First-principles data

| formula | symmetry | system | method | result |
|---|---|---|---|---|
| SrLaBi2S6(010) surface | P2_1/c, #14 | S-terminated, with S (out of BiS), Bi (out of BiS) and S beneath | r²SCAN+rVV10 | isotropic part of the surface stress tensor (positive for tension) 0.5 N/m |
| LaAgOTe | P4/nmm | La on Ag's site, in the growth that favours it most | r²SCAN with HSE06 band edges | defect formation energy ΔHD,q (q = -4, EF = EV) 11.89 eV |